First-principles data

LAK on r2SCAN geometries predicts that amorphous In-Zn-O with In:Zn = 1:3 (defect-free) (remark: such values missed their lab check; a learned potential made the glass) has a mean size of the quadrupole coupling C_Q of ¹⁷O (mean over 4 quenched samples) of 2.28 MHz, a mean size of the quadrupole coupling C_Q of ¹⁷O (lowest of 4 quenched samples) of 2.21 MHz, a mean size of the quadrupole coupling C_Q of ¹⁷O (highest of 4 quenched samples) of 2.44 MHz, a scatter (1σ) of the mean size of the quadrupole coupling C_Q of ¹⁷O (over 4 quenched samples) of 0.11 MHz, a mean size of the quadrupole coupling C_Q of ⁶⁷Zn (mean over 4 quenched samples) of 21.0 MHz and a mean size of the quadrupole coupling C_Q of ⁶⁷Zn (lowest of 4 quenched samples) of 20.1 MHz.
ωB97X-D3(BJ) gives the reactant complex of the gas-phase ligand exchange Pt(acac)2 + AlH3 → PtH(acac) + AlH2(acac) (singlet; acac: acetylacetonate) a Al-O distance (bond that the reaction forms) of 2.00 Å and a Al-O Mayer bond order (bond that the reaction forms) of 0.40.
r2SCAN+rVV10 predicts that monoclinic (P21/c) Hf0.5Zr0.5O2 with C on 6.25% of the cation sites (stress-free, one quasi-random Hf15Zr15C2O64 cell) has a density of 7.604 g/cm³ and an effective polar phonon frequency of 359 cm-1.
PBE0-D3(BJ)//ωB97X-D3(BJ) gives gaseous MoOCl(NEt2)⁻ (doublet, anion of: chloro(diethylamido)oxomolybdenum) an electronic energy of the quartet relative to the doublet of 0.08 eV.